With r2SCAN+rVV10, we obtain for octafluorocyclobutane adsorbed on bare Si(100), with buckled dimers (p(2×2)) (coverage 0.85 per nm², reacted: split into C4F6 (unbound) and 2 × F (on Si), 2 C-F bonds opened) (remark: this method missed its lab check; other products may be lower) a reactive adsorption energy relative to the gas-phase molecule (negative = exothermic) of -4.39 eV.